Simulation summary

transition-state theory on r2SCAN+rVV10 run on bare Cu(111) surface, H2O adsorbed on a full inhibitor layer of methanethiol (bound by MeSH → CH3S* + ½ H2; 6.1 per nm²), at a gas pressure of 10 Pa, in a 1.48 nm² simulation cell (remark: this method missed its lab check on layers' densities and losses) finished: log10 of the equilibrium fractional coverage by the intact molecule, ignoring reactions (250 °C) = -7.3
transition-state theory on rev-vdW-DF2//r2SCAN+rVV10 run on a-HfO2 with an OH site density of 6.7 sites/nm², tetrakis(dimethylamido)hafnium adsorbed on a full inhibitor layer of pivalic acid (bound by tBuCOOH + OH* → C5H9O2* + H2O; 3.3 per nm²), less one molecule per cell,, at a gas pressure of 10 Pa, in a 1.19 nm² simulation cell (remark: not checked against measurements; one patch of a glass that a learned potential made; with estimated vibrations) finished: log10 of the equilibrium fractional coverage by the intact molecule, ignoring reactions (250 °C) = -8.1
transition-state theory on r2SCAN+rVV10 run on bare Mo(110) surface, tricarbonyl(cycloheptatriene)molybdenum adsorbed, at a gas pressure of 10 Pa, in a 1.12 nm² simulation cell (remark: the adsorbed molecule has a nearly broken bond) finished: log10 of the equilibrium fractional coverage by the intact molecule, ignoring reactions (250 °C) = 0.0
transition-state theory on r2SCAN+rVV10 run on a-SiO2 with a Si-CH3 coverage of 4.1 nm⁻², tricarbonyl(trimethylenemethane)ruthenium adsorbed, at a gas pressure of 10 Pa, in a 1.45 nm² simulation cell (remark: not checked against measurements; one patch of a glass that a learned potential made; the slab may have a lower form) finished: log10 of the equilibrium fractional coverage by the intact molecule, ignoring reactions (250 °C) = -8.5
transition-state theory on rev-vdW-DF2//r2SCAN+rVV10 run on OH-terminated a-MoO3 (4.1 OH/nm²) as a model for molybdenum native oxide, Mo(CO)6 adsorbed, at a gas pressure of 10 Pa, in a 1.46 nm² simulation cell (remark: not checked against measurements; one patch of a glass that a learned potential made) finished: log10 of the equilibrium fractional coverage by the intact molecule, ignoring reactions (250 °C) = -8.0
transition-state theory on rev-vdW-DF2//r2SCAN+rVV10 run on bare Ru(0001) surface, (1,3-cyclohexadiene)(p-cymene)ruthenium adsorbed on a full inhibitor layer of butanethiol (bound by BuSH → C4H9S* + ½ H2; 5.7 per nm²), less one molecule per cell,, at a gas pressure of 10 Pa, in a 1.57 nm² simulation cell (remark: not checked against measurements; with estimated vibrations) finished: log10 of the equilibrium fractional coverage by the intact molecule, ignoring reactions (250 °C) = -8.9
transition-state theory on optB88-vdW//r2SCAN+rVV10 run on 2×1-reconstructed Si(100) with both atoms of each dimer terminated by one H apiece, methoxo(methyl)bis(methylcyclopentadienyl)hafnium adsorbed, at a gas pressure of 10 Pa, in a 1.18 nm² simulation cell (remark: not checked against measurements) finished: log10 of the equilibrium fractional coverage by the intact molecule, ignoring reactions (250 °C) = -6.8
transition-state theory on optB88-vdW//r2SCAN+rVV10 run on bare W(110) surface, Mo(C6H6)2 adsorbed on a full inhibitor layer of aniline (bound by aniline → C6H6N* + ½ H2; 2.0 per nm²), less one molecule per cell,, at a gas pressure of 10 Pa, in a 1.48 nm² simulation cell (remark: not checked against measurements; a structure isn't fully relaxed; with estimated vibrations) finished: log10 of the equilibrium fractional coverage by the intact molecule, ignoring reactions (250 °C) = 0.0
transition-state theory on ωB97M-V//r2SCAN+rVV10 run on a-Al2O3 with an OH site density of 7.2 sites/nm², Mo(C6H6)2 adsorbed, at a gas pressure of 10 Pa, in a 1.11 nm² simulation cell (remark: not checked against measurements; a structure isn't fully relaxed; one patch of a glass that a learned potential made; the slab has a lower form) finished: log10 of the equilibrium fractional coverage by the intact molecule, ignoring reactions (250 °C) = -3.9
transition-state theory on ωB97M-V//r2SCAN+rVV10 run on a-Si3N4 surface bearing 4.3 NH2 groups and 4.3 NH groups per nm², PCl3 adsorbed, at a gas pressure of 10 Pa, in a 1.16 nm² simulation cell (remark: not checked against measurements; one patch of a glass that a learned potential made; the adsorbed molecule has a nearly broken bond; the slab has a lower form) finished: log10 of the equilibrium fractional coverage by the intact molecule, ignoring reactions (250 °C) = -5.2
transition-state theory on rev-vdW-DF2//r2SCAN+rVV10 run on a-Ta2O5 with an OH site density of 4.7 sites/nm², HfCl4 adsorbed on a full inhibitor layer of butanethiol (bound by BuSH + OH* → C4H9S* + H2O; 3.1 per nm²), at a gas pressure of 10 Pa, in a 1.27 nm² simulation cell (remark: not checked against measurements; one patch of a glass that a learned potential made; the slab has a lower form; with estimated vibrations) finished: log10 of the equilibrium fractional coverage by the intact molecule, ignoring reactions (250 °C) = -2.2
transition-state theory on optB88-vdW//r2SCAN+rVV10 run on O-terminated TiN(111) with 1 ML O on the sites of the next N layer and H on 1/3 of the O atoms, acetic acid adsorbed, at a gas pressure of 10 Pa, in a 0.93 nm² simulation cell (remark: not checked against measurements) finished: log10 of the equilibrium fractional coverage by the intact molecule, ignoring reactions (250 °C) = -4.0
transition-state theory on r2SCAN+rVV10 run on a-TiO2 with an OH site density of 4.1 sites/nm², tricarbonyl(2,3-dimethylbutadiene)ruthenium adsorbed, at a gas pressure of 10 Pa, in a 1.46 nm² simulation cell (remark: not checked against measurements; one patch of a glass that a learned potential made) finished: log10 of the equilibrium fractional coverage by the intact molecule, ignoring reactions (250 °C) = -5.4
transition-state theory on optB88-vdW//r2SCAN+rVV10 run on Cu2O(100) with a bridging OH density of 5.6 nm⁻², as a model of the native oxide on Cu, bis(ethylcyclopentadienyl)ruthenium adsorbed on a full inhibitor layer of butylphosphonic acid (bound by BuPO3H2 + OH* → PC4H10O3* + H2O; 5.6 per nm²), less one molecule per cell,, at a gas pressure of 10 Pa, in a 1.43 nm² simulation cell (remark: not checked against measurements; the reference layer relaxed to a lower form; with estimated vibrations) finished: log10 of the equilibrium fractional coverage by the intact molecule, ignoring reactions (250 °C) = -5.7
transition-state theory on optB88-vdW//r2SCAN+rVV10 run on 2×1-reconstructed Ge(100) with both atoms of each dimer terminated by one H apiece, SnCl4 adsorbed, at a gas pressure of 10 Pa, in a 1.28 nm² simulation cell (remark: not checked against measurements) finished: log10 of the equilibrium fractional coverage by the intact molecule, ignoring reactions (250 °C) = -7.8
transition-state theory on rev-vdW-DF2//r2SCAN+rVV10 run on hydroxylated monoclinic ZrO2(-111), with 4.5 bridging OH per nm², carrying the product of O-H* + Ru(tmm)(CO)3 → O-Ru(CO)3(tmm·H)*, H2 adsorbed, 1.33 nm² cell, gas at 10 Pa (remark: not checked against measurements) finished: log10 of the equilibrium fractional coverage by the intact molecule, ignoring reactions (250 °C) = -8.5